Calculated properties

## α-cristobalite SiO2(101) with 4.9 single silanols per nm², reaction O-Sc(C5H5)2* + H2O → O-Sc(C5H5)(OH)* + CpH (co-reactant's ligand exchange; following O-H* + ScCp3 → O-Sc(C5H5)2* + CpH; the grafted Sc is bonded to one O and one OH of the surface), 1.63 nm² cell
r2SCAN+rVV10 results
Sc-O distance at the transition state (a bond that the reaction forms): 2.06 Å
H-O distance at the transition state (a bond that the reaction forms): 1.40 Å
H-C distance at the transition state (a bond that the reaction forms): 1.27 Å
O-H distance at the transition state (a bond that the reaction breaks, shorter of two): 1.06 Å
O-H distance at the transition state (a bond that the reaction breaks, longer of two): 1.39 Å
Sc-C distance at the transition state (a bond that the reaction breaks, shortest of 5): 2.57 Å